Simulation summary

crystal, symmetry, case, method, remark, work function Φ [eV]
W4Ag, I4/mmm, "(110) surface, 6.8 Å film", PBEsol, -, 5.0
TaW(010) slab, #65, 13.9 Å thin film, RPBE, -, 4.6
CsCl-type YRh(110) slab, -, 7.2 Å thin film, PBEsol, -, 3.7
B20 cobalt monogermanide(001) slab, -, 6.9 Å thin film, r2SCAN, -, 4.5
1T-chromium ditelluride, -, "two-dimensional crystal, thickness 1 layer", RPBE, -, 5.0
CoFe, Cmmm, "(100) surface, 7.0 Å film", PBEsol, -, 4.1
TiMoSi2(100) slab, #44, 7.7 Å thin film, LDA, -, 4.1
PtCuSn2, -, "thin (10-10)-oriented layer, ca. 11 Å thick, outermost tin exchanged for silicon", PBE, -, 4.7
PtCu, -, "thin (11-20)-oriented layer, t_film ≈ 10 Å, surface ∥ parent {110}_cubic, outermost Cu → Ni", AM05, -, 4.7
rock-salt InN, Fm-3m, "(001) surface, 9.3 Å film", PBEsol, doubtful, 4.3
Ti2GeSi3(100) slab, #5, 6.3 Å thin film, r2SCAN, -, 4.3
ZrTiN2, R-3m, "(11-20) surface, 6.3 Å film", PBE, -, 3.0
CaCd3, -, "thin (111)-oriented layer, approximately 13 Å thick", revPBE, -, 3.2
Ta3PtS8, -, two-dimensional crystal, PBE, -, 5.1
SrCu4As2(10-10) slab, #166, 4.9 Å thin film, PBE, -, 3.9
PtNiSi(11-20) slab, #156, 7.8 Å thin film, PW91, -, 5.0